Computed values

With DFT-HSE06, we obtain for V(B) in c-BN (charge -1, spin 1, about Cs symmetry, nucleus: B with 4 N at 1.49 to 1.58 Å, 3.06 Å from the atom with the most spin) a quadrupole coupling eQVzz/h of ¹¹B of -0.86 MHz, a field-gradient asymmetry η of 0.06, a net spin on the atom (in its Voronoi cell) of -0.007 electrons, a net s spin on the atom (in its PAW sphere) of -0.003 electrons and a net p spin on the atom (in its PAW sphere) of -0.008 electrons.

Calculations on the (B(Si)–F(i)) defect complex in low quartz (SiO2) (charge -1, spin 1/2, about C1 symmetry, nucleus: B with 3 O at 1.36 to 1.37 Å, part of the defect, 3.24 Å from the atom with the most spin) with r2SCAN on HSE06 geometries yield a quadrupole coupling eQVzz/h of ¹¹B of 3.33 MHz and a net spin on the atom (in its Voronoi cell) of 0.000 electrons.

With DFT-HSE06, we obtain for the (B(Si)–C(i)) defect complex in 4H-SiC (4H polytype, charge 0, spin 1/2, on the hexagonal site of Si, about Cs symmetry, nucleus: B with 3 C at 1.46 to 1.58 Å, part of the defect, 1.46 Å from the atom with the most spin) a quadrupole coupling eQVzz/h of ¹¹B of 5.33 MHz, a field-gradient asymmetry η of 0.23, a net spin on the atom (in its Voronoi cell) of -0.005 electrons, a net s spin on the atom (in its PAW sphere) of -0.005 electrons and a net p spin on the atom (in its PAW sphere) of -0.012 electrons.